{"compound": "monoclinic P21/c HfO2 with 6.25% cation-site Y doping and 1.56% of O sites vacant for charge compensation", "system": "on a (111) polar-phase template at +3% epitaxial strain, in its own energetically favored orientation, one Hf30Y2O63 quasirandom configuration", "method": "HSE06 on r2SCAN+rVV10 geometries", "remark": "not checked against measurements", "computed band gap (counting any defect levels) [eV]": 5.21}
{"compound": "layered hexagonal (held flat) GaN with Zn on 8.33% of the cation sites and Zr on 8.33% of the cation sites", "system": "stress-free, one quasi-random Ga40Zn4Zr4N48 cell", "method": "r2SCAN+rVV10", "remark": "the same calculation in HSE06 missed its lab check", "computed band gap (counting any defect levels) [eV]": 1.71}
{"compound": "In-doped zinc-blende Al0.75Sc0.25N (16.7% of cations replaced)", "system": "relaxed lattice parameters and positions (zero stress), one Al28Sc12In8N48 SQS, no configurational averaging", "method": "r2SCAN+rVV10", "remark": "the same calculation in HSE06 missed its lab check", "computed band gap (counting any defect levels) [eV]": 3.11}
{"compound": "layered hexagonal phase of Al0.67Sc0.33N with an indium cation fraction of 4.17%, constrained to stay flat", "system": "relaxed lattice parameters and positions (zero stress), one Al30Sc16In2N48 SQS, no configurational averaging", "method": "HSE06 on r2SCAN+rVV10 geometries", "remark": "this method missed its lab check", "computed band gap (counting any defect levels) [eV]": 2.82}
{"compound": "polar orthorhombic (Pca21) Hf0.75Zr0.25O2 with Ga on 6.25% of the cation sites and compensating vacancies on 1.56% of the O sites", "system": "relaxed lattice parameters and positions (zero stress), one Hf23Zr7Ga2O63 SQS, no configurational averaging", "method": "HSE06", "remark": "not checked against measurements", "computed band gap (counting any defect levels) [eV]": 5.26}
{"compound": "non-polar Pbcn phase of HfO2 with 6.25% of the cations replaced by Ce", "system": "relaxed lattice parameters and positions (zero stress), one Hf30Ce2O64 SQS, no configurational averaging", "method": "HSE06 on r2SCAN+rVV10 geometries", "remark": "not checked against measurements", "computed band gap (counting any defect levels) [eV]": 4.22}
{"compound": "monoclinic HfO2 of space group P21/c doped with Sc at a 3.12% cation-site fraction and F at a 1.56% anion-site fraction", "system": "relaxed lattice parameters and positions (zero stress), one Hf31ScO63F SQS, no configurational averaging", "method": "HSE06 on r2SCAN+rVV10 geometries", "remark": "not checked against measurements", "computed band gap (counting any defect levels) [eV]": 5.72}
{"compound": "perovskite-structured KNbO3", "system": "(001) epilayer with -3% biaxial strain, sp. gr. P4mm", "method": "DD-PBE0 on r2SCAN+rVV10 geometries", "remark": "not checked against measurements", "computed band gap [eV]": 3.27}
{"compound": "tetragonal ZrO2:Sn (P42/nmc, Sn at 37.5% of cations)", "system": "relaxed lattice parameters and positions (zero stress), one Zr20Sn12O64 SQS, no configurational averaging", "method": "PBEsol", "remark": "not checked against measurements", "computed band gap (counting any defect levels) [eV]": 3.14}
{"compound": "antipolar orthorhombic (Pbca) Hf0.5Zr0.5O2 doped with 6.25 cat.% La, charge-compensated by oxygen vacancies on 1.56% of the O sites", "system": "on a (111) polar-phase template at +2% epitaxial strain, in its own energetically favored orientation, one Hf15Zr15La2O63 quasirandom configuration", "method": "HSE06 on r2SCAN+rVV10 geometries", "remark": "not checked against measurements", "computed band gap (counting any defect levels) [eV]": 5.33}
{"compound": "Sr-substituted wurtzite ZnO (33.3% cation-site substitution)", "system": "stress-free, one Zn32Sr16O48 SQS, homogeneous ferroelectric reversal along the path through the layered-hexagonal nonpolar reference", "method": "HSE06 on r2SCAN+rVV10 geometries", "computed band gap (at the transition state) [eV]": 2.99}
{"compound": "tetragonal (P42/nmc) phase of ZrO2 doped with Ca on 3.12% of cation sites, with 1.56% of the O sites vacant for charge compensation", "system": "on a (001) polar-phase template at -2% epitaxial strain, in its own energetically favored orientation, one Zr31CaO63 quasirandom configuration", "method": "r2SCAN", "remark": "not checked against measurements", "computed band gap (counting any defect levels) [eV]": 4.40}